- Ni2ZnGa (Pmm2): r²SCAN net magnetic moment 0.00 μB per atom
- orthorhombic HfPSTa (Imm2, #44): r²SCAN net magnetic moment 0.00 μB per atom